TaN(10-10) [P-62m]/hexagonal Si3N4(10-10) was studied in r2SCAN+rVV10 with HSE06 band edges (remark: this method failed a lab check: a barrier's change between two metals on one substrate), where its electron barrier equals 2.77 eV and its hole barrier equals 3.02 eV.
PtSe2(0001)/AlInAs2(100) [zincblende (110)] was studied in r2SCAN+rVV10 with HSE06 band edges (remark: this method failed a lab check: a barrier's change between two metals on one substrate), where its electron barrier equals 0.850 eV and its hole barrier equals 0.548 eV.
Ti5Si3(10-10)/InF3(10-14) was studied in r2SCAN+rVV10 with HSE06 band edges (remark: this method failed a lab check: a barrier's change between two metals on one substrate), where its electron barrier equals 1.08 eV and its hole barrier equals 5.35 eV.
ZrH2(101)/LiF(100) was studied in r2SCAN+rVV10 with HSE06 band edges (remark: this method failed a lab check: a barrier's change between two metals on one substrate), where its electron barrier equals 5.06 eV and its hole barrier equals 6.79 eV.
Er on ZnSe(001) was studied in r2SCAN with HSE06 band edges (remark: this method failed a lab check: a barrier's change between two contacts on one III–V crystal; this method failed a lab check: a barrier's change between two nitrides or other such compounds on Si or Ge; 4f levels left out), where its electron barrier equals 0.134 eV and its hole barrier equals 2.16 eV.
VN(100)/MgAl2O4(100) was studied in r2SCAN+rVV10 with HSE06 band edges (remark: this method failed a lab check: a barrier's change between two metals on one substrate), where its electron barrier equals 3.22 eV and its hole barrier equals 4.05 eV.
RuAl(110)/B6As(10-11) was studied in r2SCAN+rVV10 with HSE06 band edges (remark: this method failed a lab check: a barrier's change between two metals on one substrate), where its electron barrier equals 2.17 eV and its hole barrier equals 1.22 eV.
P6222 TaGe2(10-11) on P63mc AlN(11-20) was studied in r2SCAN+rVV10 with HSE06 band edges (remark: this method failed a lab check: a barrier's change between two metals on one substrate), where its electron barrier equals 2.55 eV and its hole barrier equals 3.09 eV.
Within r2SCAN+rVV10 with HSE06 band edges, MnPt(101)/ZnSiN2(010) (remark: this method failed a lab check: a barrier's change between two metals on one substrate) is found to have an electron barrier of 2.51 eV and a hole barrier of 2.37 eV.
Within r2SCAN+rVV10 with HSE06 band edges, Pt(100)/BaAl2Te4(100) (remark: this method failed a lab check: a barrier's change between two metals on one substrate) is found to have an electron barrier of 0.987 eV and a hole barrier of 1.03 eV.
Within r2SCAN+rVV10 with HSE06 band edges, TaB2(0001)/hexagonal GaN(0001)A, coincidence cell 2 (remark: this method failed a lab check: a barrier's change between two metals on one substrate) is found to have an electron barrier of 1.04 eV and a hole barrier of 2.16 eV.
the InP(001)/Eu interface was studied in r2SCAN with HSE06 band edges (remark: this method failed a lab check: a barrier's change between two contacts on one III–V crystal; this method failed a lab check: a barrier's change between two nitrides or other such compounds on Si or Ge), where its electron barrier equals -0.0511 eV and its hole barrier equals 1.39 eV.
Ti(0001)/BAs(111)B was studied in r2SCAN+rVV10 with HSE06 band edges (remark: this method failed a lab check: a barrier's change between two metals on one substrate), where its electron barrier equals 1.01 eV and its hole barrier equals 0.743 eV.
the SiGe(001)/Al interface was studied in r2SCAN with HSE06 band edges, where its electron barrier equals 0.726 eV and its hole barrier equals 0.308 eV.
Within r2SCAN with HSE06 band edges, Na on ZnS(001) (remark: this method failed a lab check: a barrier's change between two contacts on one III–V crystal; this method failed a lab check: a barrier's change between two nitrides or other such compounds on Si or Ge) is found to have an electron barrier of 0.545 eV and a hole barrier of 2.81 eV.
ScPt3(100)/cubic CuI(100) was studied in r2SCAN+rVV10 with HSE06 band edges (remark: this method failed a lab check: a barrier's change between two metals on one substrate), where its electron barrier equals 2.01 eV and its hole barrier equals 0.549 eV.